Simulation summary

Within PET-MAD-S 1.6+D3(BJ) (machine-learned potential), CSe2 (P42/mnm) (at 1.5 GPa) is found to have a C44 of 5.98 GPa and a polycrystalline Poisson's ratio ν (Hill average) of 0.357.
MnCo (#123) was studied in HSE06 hybrid DFT (remark: not the ground state; doubtful), where its calculated E_gap equals 0.0 eV.
Ag₁₂AuSb₃ (#42) was studied in PET-MAD-S 1.6 (machine-learned potential), where its Voigt–Reuss–Hill shear modulus equals 20.95 GPa, its Hill Young's modulus EH equals 58.17 GPa, its polycrystalline Poisson's ratio ν (Hill average) equals 0.388, its speed of sound (longitudinal, polycrystalline) equals 3.350 km s⁻¹, its polycrystalline transverse sound velocity equals 1.432 km s⁻¹ and its ΘD (elastic) equals 181.0 K.
Within HSE06 hybrid DFT, C11b Ti₂Pd (+1.5% uniaxial strain along [001]) is found to have a density of states within about 0.2 eV of the Fermi energy of 0.469 states/eV per atom and a mean carrier speed at the Fermi energy of 5.688 10⁵ m/s.
Within r2SCAN meta-GGA, SnSi₅C₂ (#25) (+3.6% shear strain between [010] and [100]) is found to have a calculated E_gap of 0.0 eV.
Within SCAN+rVV10, H₄Hg₂As₂BrCl (#25) (remark: doubtful: it includes the strain energy of another functional's geometry) is found to have a formation energy from the elements of -0.2 eV per atom.
PdSnS (#29) was studied in HSE03, where its calculated E_gap equals 0.2 eV.
Within r2SCAN meta-GGA, PtTiGeSi (#99) is found to have a formation energy from the elements of -0.4 eV per atom.
LaNi2AsN (Cmcm) was studied in r2SCAN-L, where its volume equals 15 Å^3/atom.
Within HSE06+D3, ZnAl₂S₄ (#164) is found to have a calculated E_gap of 1.6 eV. In the lab, ZnAl2S4 (spinel, Fd-3m) shows a band gap of 3.42 eV.
Within HSE06+D3(BJ), Ti₅S₄Se₆ (#12) (on the lattice of Hf5S4Se6) is found to have a calculated Eg^dir of 0.921 eV.
Hf₇ZrC₂N₂ (#25) was studied in SCAN, where its density of states within about 0.4 eV of the Fermi energy equals 0.474 states/eV per atom.
Sr₄ZnSi₃ (#25) was studied in MACE-MPA-0 (machine-learned potential) (remark: without LO-TO splitting), where its top zone-centre optical mode equals 280 1/cm.
Ga₄BP₅ (#160) (at 9 GPa) was studied in HSE06 hybrid DFT, where its volume equals 17 Å^3/atom.
SrOs2O6 (P63/mcm) was studied in DFT (PBEsol), where its volume equals 14 Å^3/atom.
Within CAM-B3LYP, Sn3PbO8 (Pm) is found to have a calculated Eg^dir of 4.906 eV and a median optical excitation energy of 12.66 eV.